crystal & space group & theory & ⟨V$_{Bader}$⟩(Bi) [Å^3] & ⟨V$_{Bader}$⟩(Te) [Å^3] \\
\hline
Bi$_{3}$Te & No. 59 & r2SCAN+rVV10 & 32.7 & 36.1 \\